r2SCAN-D4//ωB97X-D3(BJ) predicts that the gas-phase dissociative electron attachment e⁻ + HfF(OH)2 → Hf(OH)2 + F⁻ (remark: not checked against measurements) has a thermochemical threshold Eth(0 K) of 3.90 eV.
B2GP-PLYP-D3(BJ)//ωB97X-D3(BJ) gives the gas-phase dissociative ionization e⁻ + ZnMe2(PH3) → ZnMe(PH3) + CH3⁺ + 2 e⁻ (remark: not checked against measurements) a thermochemical threshold Eth(0 K) of 12.86 eV.
B2GP-PLYP-D3(BJ)//ωB97X-D3(BJ) gives gaseous Fe(OAc)2⁺ (sextet, cation of: bis(acetato)iron) an electronic spin-state splitting E_quartet − E_sextet of 0.29 eV.
r2SCAN+rVV10 gives the reaction N2H4(g) → NH2* + NH2* (dissociative adsorption; NH2 goes to the Ga atom and NH2 to the N atom) at two top atoms that surface each other across a trough (bare Ga and bare N) on bare GaN(101̄0) surface (1.32 nm² cell) a TS distance between the N and Ga atoms that become bonded of 1.98 Å, a TS distance between the two N atoms that become bonded of 1.99 Å, a d(N–N) at the TS (bond cleaved) of 1.96 Å and a νi(TS), lower bound of 420 1/cm.
DFT-LDA gives Lu-doped rutile TiO₂ with 1 Lu replacing Ti and 1 interstitial H per 8 formula units (lowest arrangement found, stress-free, space group P1, the ideal rutile cell's axes a ≤ b, single domain at 0 K and fixed strain) (remark: the same calculation in r2SCAN+rVV10 missed its lab check; undoped rutile TiO2 comes out much too soft) an average total (electronic + ionic) dielectric constant of 73.4, a total (electronic + ionic) dielectric constant along a of 65.9, a static dielectric tensor component εbb of 72.7 and a static permittivity εc of 81.6.
RPBE gives W lattice-matched in-plane to an Al(110) substrate (remark: the same calculation in r2SCAN+rVV10 missed its lab check on wetting) an energy per atom to add ML 1, referenced to strain-free bulk metal (negative if wetting) of 1.74 eV, a formation energy per atom of monolayer 2 relative to the unstrained bulk metal of 0.14 eV, a formation energy per atom of monolayer 3 relative to the unstrained bulk metal of 0.35 eV, a first-monolayer wetting energy per unit area relative to the bulk metal (negative = wetting) of 2.39 J/m², an energy released per atom on forming the first monolayer from free gas-phase atoms (positive if exothermic) of 5.91 eV and an energy per film atom to move the first monolayer from on top of the substrate to just below its top layer of -1.58 eV.
r2SCAN with spin–orbit coupling + Boltzmann transport with a constant relaxation time predicts that tetragonal TlCu₂Se₂ (I4/mmm, No. 139) (r2SCAN structure) (remark: the same calculation in r2SCAN missed its lab check on Hall coefficients for a constant mean free path; so anisotropic that a polycrystal's value can lie far from the mean) has an ordinary low-field Hall coefficient RH for B ∥ a at 295 K (negative for electrons) of 0.517 ×10⁻¹⁰ m³/C, an ordinary Hall coefficient R0 in the low-field limit (T = 295 K, H ∥ c, negative for electrons) of 1.92 ×10⁻¹⁰ m³/C and a low-field ordinary Hall constant at 295 K, averaged over field directions (positive if hole-like) of 0.984 ×10⁻¹⁰ m³/C.
optB88-vdW//rev-vdW-DF2 predicts that the reaction of adsorbed H₂O with adsorbed F to form adsorbed HF and adsorbed OH on the Al-terminated (001) surface of θ-phase CuAl₂ (remark: not checked against measurements) has a ΔEr (each adsorbed species calculated separately) of 0.70 eV.
ωB97M-V//ωB97X-D3(BJ) predicts that gaseous PO2F (name: fluorodioxophosphorus) has a contribution of oxygen 2p atomic orbitals to the molecular orbital that loses an electron on vertical ionization of 93 %, a contribution of fluorine 2p atomic orbitals to the molecular orbital that loses an electron on vertical ionization of 4 % and a root-mean-square radius of the orbital emptied on vertical ionisation of 1.6 Å.
DD-r2SCAN gives an iridium dopant on a silicon site in β-silicon nitride (net spin 1 μB at charge -2 and 0 μB at charge -3, in a metastable form at charge -2) (remark: the spin is unsure; a lower electronic state was found; such values missed their lab check) an E_rel (q = -2, from the q = -3 geometry) of 1.56 eV and an E_rel (q = -3, from the q = -2 geometry) of 1.02 eV.
r2SCAN meta-GGA gives a defect pair of a fluorine dopant on an oxygen site and a nitrogen-on-oxygen antisite defect in sinoite (disilicon dinitride oxide) (charge 0, Cs symmetry, atom: the defect's F, with 2 Si as neighbours) a Si–F–Si bond angle of 153 deg.
B2GP-PLYP-D3(BJ)//ωB97X-D3(BJ) predicts that the gas-phase ion-pair formation e⁻ + tBu-amd → (CH3)2CNC(CH3)NC(CH3)3⁺ + CH3⁻ + e⁻ (parent molecule: the neutral radical of the N,N'-di-tert-butylacetamidinato ligand) (remark: not checked against measurements) has a thermochemical threshold Eth(0 K) of 8.26 eV.
r2SCAN+rVV10 gives the reaction MoO2Br2 → MoO2Br* + Br* at a full inhibitor layer of bis(dimethylamino)dimethylsilane (bound by SiMe2(NMe2)2 → SiC6H17N2* + ½ H2; 2.0 per nm²) on bare Mo(110) (1.54 nm² cell) (remark: not checked against measurements; from a constrained structure, not a true saddle; the inhibitors move aside, over an unknown barrier; the top may be a constrained point on the way into the layer) a transition-state energy relative to the separated reactants of -1.43 eV.
RPBE+D4 predicts that interstitial H at the coincidence interface of Al3Sc(111) with two sheets of graphene (one solute atom per 0.87 nm², matched at 3:16 surface cells, rotated by 30°, graphene strained by 1.8% and 1.8%) (remark: not checked against measurements; an idealized interface, with no sites tried inside the graphene) has a segregation energy at the most stable site, relative to an interstitial site in bulk Al₃Sc (negative = favourable) of -1.10 eV.
r2SCAN molecular dynamics gives the recoil ejection of GeCl from the surface of Cl-passivated 2×1 Ge(100) surface with each dimer atom capped by a single Cl (kick along the outward normal to the group GeCl as a whole, which has 3 Ge-Ge bonds to the surface and whose Ge lies 2.03 Å below the highest atom, 1.28 nm² cell at 0 K, one trajectory after a recoil of 6.496 eV) a net restoring force F acting on the recoiling GeCl at 15.89 fs of 2.77 eV/Å, a net restoring force F acting on the recoiling GeCl at 32.88 fs of 3.54 eV/Å, a net restoring force F acting on the recoiling GeCl at 52.23 fs of 1.85 eV/Å, a net restoring force F acting on the recoiling GeCl at 79.9 fs of 0.84 eV/Å, a net restoring force F acting on the recoiling GeCl at 106.51 fs of 0.87 eV/Å and a net restoring force F acting on the recoiling GeCl at 133.06 fs of 0.86 eV/Å.
r2SCAN+rVV10 predicts that the reaction B2H6 → H* + B2H5* (dissociative adsorption) on clean tungsten (110) surface (1.13 nm² cell) (remark: other bonds change too) has a ΔZPE of reaction (separated reactants → product) of -0.11 eV.
r2SCAN+rVV10 gives H2O adsorbed on a free monolayer of h-BN (coverage 0.74 per nm², intact) a q_ads (Bader, net) of -0.02 e and a change in vacuum level on adsorption of 0.05 eV.
DD-PBE0 gives interstitial H in amorphous In-Ga oxide (In:Ga = 2:1) (180-atom sample no. 3, Fermi level at the conduction band minimum, against ½H2) (remark: a learned potential made the glass; the activation energy is too high, to judge by measurements) a formation energy of the most stable site plus percolation barrier for migration, charge +1 of 0.43 eV.
PBE0-D3(BJ)//ωB97X-D3(BJ) predicts that ion-pair production in the gas phase (e + SiHFCl₂ → SiFCl₂⁺ + H⁻ + e) (remark: not checked against measurements) has a thermochemical threshold Eth(0 K) of 11.47 eV.
r2SCAN meta-GGA gives a Ga atom (bonded to 4 O; 3.95 Å from the defect) at interstitial H (charge +1; as a hydroxyl; nearest metals In at 2.6 Å, In at 2.7 Å, Zn at 2.8 Å, Zn at 3.0 Å and In at 3.1 Å) in low-density a-InGaZnO₄ model with ρ = 5.53 g·cm⁻³ (remark: such values missed their lab check; a learned potential made the glass) a ⁷¹Ga QCC (C_Q) of -21.5 MHz and a quadrupole asymmetry parameter η of 0.35.
ωB97M-V/SMD//B3LYP-D4 predicts that neutral Si–N hydrolysis of Si(NH₂)₂(OH)-NH₂ (Si3N4 cluster model) in water (3 further explicit waters, in pure water, associative path) (remark: this method missed its lab check) has a complexation free energy at 25 °C (reactant complex minus separated reactants) of 11.2 kJ/mol, a free energy of TS1 with respect to the isolated reactants at 25 °C (Si–O formation with 2 H transfers) of 59.4 kJ/mol, a ΔG(separated reactants → intermediate adduct) at 25 °C of -8.4 kJ/mol, a free energy of the second transition state (Si–N bond breaking) relative to the isolated reactants at 25 °C of -2.4 kJ/mol and a relative free energy of the product complex (PC) at 25 °C, with the sum of the isolated reactants set to zero of -62.4 kJ/mol.
r2SCAN-D4/SMD//B3LYP-D4 with 12 explicit outer waters gives the ligand exchange reaction [Fe(H₂O)₆]³⁺ + C₂F₃O₂⁻ → [Fe(C₂F₃O₂)(H₂O)₅]²⁺ + H₂O in water (ligand, in any protonation state: trifluoroacetate) (remark: the same calculation in ωB97M-V/SMD missed its lab check; the method's mean absolute error on like measurements is 1.9 log units) a log stability constant (log₁₀ K) at 25 °C of 0.9.
HSE06-D3//r2SCAN+rVV10 predicts that hydroxylated α-Al₂O₃(0001) (15.3 bridging OH per nm²) with adsorbed TiCl₄ (coverage 0.73 per nm², intact) (remark: not checked against measurements) has an energy of adsorption, negative when adsorption is favorable of -1.55 eV.
binary-encounter-Bethe (BEB) theory on Hartree-Fock orbitals with an ωB97M-V threshold predicts that gaseous BMe3(NMe3) (name: trimethyl(trimethylamine)boron) (remark: not checked against measurements) has a peak electron-impact total ionization cross section (TICS) of 21.8 Å² and an E(σ_max) for electron-impact ionization of 74 eV.